| Formula | Space group | Case | Functional | Remark | Result |
|---|---|---|---|---|---|
| delafossite PdCoO₂ | - | shear strain of +1.2% between the [11̄00] and [0001] directions | DFT (r2SCAN) | - | average distance from each atom to its closest neighbor 1.921 Å; shortest Co–X distance (X in the first shell) 1.896 Å; maximum first-shell Co–neighbour separation r_max 1.898 Å |
| MnAs2O6 | P-31m | spins 120° spiral | DFT (PBEsol) | - | average distance from each atom to its closest neighbor 1.891 Å |
| Zr₂Ta₂C₃ | C2/m | shear strain of +1.5% between the [001] and [010] directions | DFT (r2SCAN) | - | average distance from each atom to its closest neighbor 2.199 Å; shortest Ta–X distance (X in the first shell) 2.157 Å; maximum first-shell Ta–neighbour separation r_max 2.204 Å |
| Cr₂Fe₅Pd₃ | P2/m | shear strain of +3.38% between the [001] and [010] directions | DFT (r2SCAN) | doubtful: the cells may be in different spin or electronic states, so their differences needn't come from the stated change | average distance from each atom to its closest neighbor 2.573 Å; shortest Cr–X distance (X in the first shell) 2.509 Å; maximum first-shell Cr–neighbour separation r_max 2.751 Å |
| UCdO₄ | Cmmm | uniaxial ε_[001] = +2.4%, ε_⊥ = 0 | DFT (r2SCAN) | - | average distance from each atom to its closest neighbor 2.080 Å; shortest U–X distance (X in the first shell) 1.936 Å; maximum first-shell U–neighbour separation r_max 2.206 Å |
| Ca₃Cd | Cmcm | using the Ca₃Zn cell parameters | DFT (r2SCAN) | - | average distance from each atom to its closest neighbor 3.212 Å; mean distance d_avg of the 8 nearest atoms from the Cd site 3.261 Å |
| phi-AgIn₂ | - | uniaxial ε_[110] = +1.5%, ε_⊥ = 0 | DFT (r2SCAN) | - | average distance from each atom to its closest neighbor 2.942 Å; shortest In–X distance (X in the first shell) 2.969 Å; maximum first-shell In–neighbour separation r_max 3.722 Å |
| Zn₃CdIr₄Rh₄Al₄ | P4̄3m | using the Mg₃CdIr₄Rh₄Al₄ cell parameters | DFT (r2SCAN) | - | average distance from each atom to its closest neighbor 2.609 Å; mean distance d_avg of the 8 nearest atoms from the Zn site 2.620 Å |
| Nb4ZrC4 | I4/m | on the lattice of Hf4ZrC4 | DFT (r2SCAN) | - | average distance from each atom to its closest neighbor 2.141 Å; mean distance d_avg of the 5 nearest atoms from the Nb site 2.285 Å |
| ordered Hg₀.₂₅Zn₀.₇₅S | P3m1 | +2% biaxial strain parallel to (0001), zero out-of-plane strain | DFT (r2SCAN) | - | average distance from each atom to its closest neighbor 2.376 Å; shortest S–X distance (X in the first shell) 2.335 Å; maximum first-shell S–neighbour separation r_max 2.548 Å |
| AlMoN₂ | P3̄m1 | using the CrMoN₂ cell parameters | DFT (r2SCAN) | - | average distance from each atom to its closest neighbor 2.050 Å; mean distance d_avg of the 6 nearest atoms from the Al site 1.997 Å |
| Ta7Cr | I4/mmm | on the lattice of V7Cr | DFT (r2SCAN) | - | average distance from each atom to its closest neighbor 2.545 Å; Ta-site bond distance averaged over the first neighbor shell 2.686 Å |
| AlNbCN | C2/m | on the lattice of VNbCN | DFT (r2SCAN) | - | average distance from each atom to its closest neighbor 2.099 Å; mean distance d_avg of the 6 nearest atoms from the Al site 2.139 Å |
| HfSn₂ | Cmcm | shear strain of +1.5% between the [001] and [010] directions | DFT (r2SCAN) | - | average distance from each atom to its closest neighbor 2.958 Å; shortest Hf–X distance (X in the first shell) 2.991 Å; maximum first-shell Hf–neighbour separation r_max 3.369 Å |
| CeFe2Mg3 | P6/mmm | on the lattice of CeFe2Al3 | DFT (PBEsol) | doubtful | average distance from each atom to its closest neighbor 2.604 Å; mean distance d_avg of the 8 nearest atoms from the Mg site 2.570 Å |
| SnW₃Se₅Te₃ | P3m1 | using the VW₃Se₅Te₃ cell parameters | rVV10 | - | average distance from each atom to its closest neighbor 2.706 Å; mean distance d_avg of the 6 nearest atoms from the Sn site 3.084 Å |
| SnPTe₃ | P2₁/m | using the SnAsTe₃ cell parameters | DFT (r2SCAN) | - | average distance from each atom to its closest neighbor 2.770 Å; mean distance d_avg of the 6 nearest atoms from the P site 2.887 Å |
| PtPdSi₂ | P2₁/m | -3% biaxial strain parallel to (100), zero out-of-plane strain | DFT (r2SCAN) | - | average distance from each atom to its closest neighbor 2.405 Å; shortest Pd–X distance (X in the first shell) 2.405 Å; maximum first-shell Pd–neighbour separation r_max 2.879 Å |
| GaSeBr₇ | Pc | uniaxial ε_[100] = +2%, ε_⊥ = 0 | r²SCAN+D3(BJ) | - | average distance from each atom to its closest neighbor 2.340 Å; shortest Br–X distance (X in the first shell) 2.328 Å; maximum first-shell Br–neighbour separation r_max 2.354 Å |
| Zn₂Al | C2/c | using the Ag₂Al cell parameters | DFT (r2SCAN) | - | average distance from each atom to its closest neighbor 2.804 Å; mean distance d_avg of the 12 nearest atoms from the Zn site 2.855 Å |
| TiMo2Al2 | P4/mbm | -3.6% biaxial strain in the (110) plane, other dimensions held | DFT (r2SCAN) | - | average distance from each atom to its closest neighbor 2.467 Å; shortest Al–X distance (X in the first shell) 2.365 Å; maximum first-shell Al–neighbour separation r_max 2.637 Å |
| Hg2CuTi-type Ti₂FeGa | - | uniaxial ε_[111] = +2.4%, ε_⊥ = 0 | DFT (r2SCAN) | - | average distance from each atom to its closest neighbor 2.614 Å; shortest Fe–X distance (X in the first shell) 2.602 Å; maximum first-shell Fe–neighbour separation r_max 2.736 Å |
| Nb4W5Mo | P4/mmm | -2.4% uniaxial strain along [100], other dimensions held | DFT (r2SCAN) | - | average distance from each atom to its closest neighbor 2.754 Å; shortest W–X distance (X in the first shell) 2.730 Å; maximum first-shell W–neighbour separation r_max 3.248 Å |
| ordered W₀.₇₅Mo₀.₂₅S₂ | Imm2 | -3% biaxial strain parallel to (010), zero out-of-plane strain | r²SCAN+D3(BJ) | - | average distance from each atom to its closest neighbor 2.383 Å; shortest W–X distance (X in the first shell) 2.379 Å; maximum first-shell W–neighbour separation r_max 2.385 Å |